First-principles data

DFT (r2SCAN) predicts that MoRhPd2 (space group P4mm) has a G-modulus of 96.1 GPa, a modulus of elasticity of 252 GPa, a ν of 0.31, a crystal density of 11.6 g/cm³, a bulk modulus B of 219 GPa and a universal elastic anisotropy (A_U) of 0.62.
DFT (r2SCAN) predicts that Rh5Ga4Sn (space group P4/mmm) has a G-modulus of 59.3 GPa, a modulus of elasticity of 162 GPa, a ν of 0.36, a crystal density of 10.6 g/cm³, a bulk modulus B of 197 GPa and a universal elastic anisotropy (A_U) of 0.53.